1. ordered Sn0.0625Si0.4375Ge0.5 (Cm), +2.4% biaxial strain in (100), no Poisson relaxation: GFN1-xTB (tight binding) (remark: doubtful) CBM effective mass 0.36 m₀
2. ordered Mg0.4Zn0.6O (R3m), -1% uniaxial deformation along [0001]: mBJ CBM effective mass 0.39 m₀
3. GaAlN2 (P3m1), -1% biaxial strain in the (0001) plane: GLLB-SC CBM effective mass 0.26 m₀
4. CsTlAs2F12 (P-1), -3.6% biaxial strain in (001), no Poisson relaxation: DFT (PBE) CBM effective mass 1.05 m₀
5. K2NiF4-type Rb2MgF4 (I4/mmm), in the Rb2MnF4 lattice: DFT (PBE) CBM effective mass 0.50 m₀
6. Li8SrCdB4O12 (P2/m): DFT (PBE) CBM effective mass 0.73 m₀
7. Sc2InGaS6 (Cm), -2% biaxial strain in the (001) plane: DFT-LDA CBM effective mass 0.53 m₀
8. Au6CdZrSe6 (R3): DFT (PBE) CBM effective mass 0.22 m₀